Calculated properties

[r²SCAN+rVV10] Ca4AsSe2I (space group P2/m, No. 10): electron effective mass along [010] = 0.29 mₑ, me* along [101] = 0.31 mₑ, me* along [10−1] = 1.9 mₑ
[r2SCAN] KNb5O13 (space group Pbcm, No. 57): conduction-band effective mass along c = 1.3 mₑ, electron effective mass along [010] = 2.6 mₑ, electron m* (∥ a) = 9.7 mₑ
[r2SCAN] MnGa2Se2S2 (space group P1): me* (7° from [100]) = 1.0 mₑ, effective electron mass at 14° to the [1−11] direction = 1.5 mₑ, effective electron mass at 20° to the [111] direction = 2.1 mₑ
[r²SCAN+rVV10] C26H42Cl4N4O (space group P1, No. 1): electron effective mass at 2° from the c axis = 20 mₑ
[r2SCAN] SrZnSbF (space group P4/nmm, No. 129): in-plane electron effective mass m*ab = 0.12 mₑ, conduction-band effective mass along c = 7.4 mₑ
[r2SCAN] Ca4HoO(BO3)3 (space group Cm): electron effective mass at 7° from the c axis = 0.46 mₑ, electron effective mass along [010] = 0.74 mₑ, electron mass in a direction 7° away from the perpendicular to the b–c plane = 0.98 mₑ
[r2SCAN] Na3PO3Se (space group R3c, No. 161): in-plane electron effective mass m*ab = 0.42 mₑ, conduction-band effective mass along c = 0.34 mₑ
[r²SCAN+U] La3CoGa2O9 (space group P-3m1, No. 164): in-plane electron effective mass m*ab = 0.90 mₑ, conduction-band effective mass along c = 1.2 mₑ